r²SCAN+U gives Fe2O2(TeO3) (space group P21/c) a phonon free energy at 50 K of 65 meV atom⁻¹, a phonon free energy at 100 K of 64 meV atom⁻¹, a phonon free energy at 200 K of 55 meV atom⁻¹, a phonon free energy at 298 K of 39 meV atom⁻¹, a phonon free energy at 600 K of -47 meV atom⁻¹ and a phonon free energy at 1000 K of -217 meV atom⁻¹. r²SCAN with spin–orbit coupling predicts that Bi2Cu2O2SeS (space group P4mm) (remark: The undoped crystal's own electrons and holes change the coefficient by 10 μV/K or more up to 10¹⁸ per cm³ at 300 K, up to 10¹⁹ at 600 K and up to 10²⁰ at 900 K, and the second set's often at heavier doping and lower temperature too. Those values, of which some even have their sign reversed, hang on the gap, and on giving electrons and holes the same relaxation time. r2SCAN usually makes a gap too narrow. HSE06 gives these bands a gap of 0.82 eV) has an intrinsic Seebeck coefficient along the a axis at room temperature of -224 μV K⁻¹, an intrinsic Seebeck coefficient along the a axis at 600 K of -164 μV K⁻¹, an intrinsic Seebeck coefficient along the a axis at 900 K of -145 μV K⁻¹, an intrinsic c-axis thermopower at room temperature of -348 μV K⁻¹, an intrinsic c-axis thermopower at 600 K of -146 μV K⁻¹ and an intrinsic c-axis thermopower at 900 K of -123 μV K⁻¹.